crystal & case & functional & remark & result \\
\hline
orthorhombic Pca2₁ HfO$_2$ & film orientation (101), biaxial strain ε = -2% & r²SCAN+rVV10 & - & mean Born effective charge of Hf 5.20 e; mean Born effective charge of O -2.60 e \\
orthorhombic Pca2₁ Hf$_{0.5}$Zr$_{0.5}$O$_2$ & (101) layer biaxially strained by 0%, one Hf$_{16}$Zr$_{16}$O$_{64}$ quasirandom cell, no configurational averaging & r²SCAN+rVV10 & - & mean Born effective charge of Hf 5.25 e; mean Born effective charge of Zr 5.33 e; mean Born effective charge of O -2.65 e \\
polar orthorhombic Hf$_{0.5}$Zr$_{0.5}$O$_2$ (S.G. 29, Pca21), 3.12% O site vacancies, uncompensated & relaxed lattice parameters and positions (zero stress), one Hf$_{16}$Zr$_{16}$O$_{62}$ SQS, no configurational averaging & r²SCAN+rVV10 & - & mean Born effective charge of Hf 5.29 e; mean Born effective charge of Zr 5.12 e; mean Born effective charge of O -2.69 e \\
polar orthorhombic (Pca21) Hf0.75Zr0.25O2 & stress-free, one quasi-random Hf24Zr8O64 cell & r²SCAN+rVV10 & - & mean Born effective charge of Hf 5.23 e; mean Born effective charge of Zr 5.31 e; mean Born effective charge of O -2.62 e \\
polar orthorhombic Hf$_{0.5}$Zr$_{0.5}$O$_2$ (S.G. 29, Pca21), 1.56% O site vacancies, uncompensated & (111) layer biaxially strained by +2%, one Hf$_{16}$Zr$_{16}$O$_{63}$ quasirandom cell, no configurational averaging & r²SCAN+rVV10 & - & mean Born effective charge of Hf 5.29 e; mean Born effective charge of Zr 5.21 e; mean Born effective charge of O -2.66 e \\
tetragonal P42/nmc phase of HfO$_2$ with 3.12% of the O sublattice left vacant without charge compensation & lattice-matched to the (001) plane of the polar phase at 0% biaxial strain, in its own lowest-energy orientation, Hf$_{32}$O$_{62}$ supercell & r²SCAN+rVV10 & - & mean Born effective charge of Hf 5.17 e; mean Born effective charge of O -2.67 e \\
tetragonal (P42/nmc) Hf0.5Zr0.5O2 with N on 6.25% of the anion sites and compensating vacancies on 3.12% of the O sites & stress-free, one quasi-random Hf16Zr16O58N4 cell & r²SCAN+rVV10 & the tetragonal cell is distorted, and is tetragonal only on average; the cell is held, and may deform if free & mean Born effective charge of Hf 5.26 e; mean Born effective charge of Zr 5.36 e; mean Born effective charge of O -2.70 e; mean Born effective charge of N -3.37 e \\
polar orthorhombic Hf$_{0.5}$Zr$_{0.5}$O$_2$ (S.G. 29, Pca21), 3.12% O site vacancies, uncompensated & (111) layer biaxially strained by +2%, one Hf$_{16}$Zr$_{16}$O$_{62}$ quasirandom cell, no configurational averaging & r²SCAN+rVV10 & - & mean Born effective charge of Hf 5.29 e; mean Born effective charge of Zr 5.12 e; mean Born effective charge of O -2.69 e \\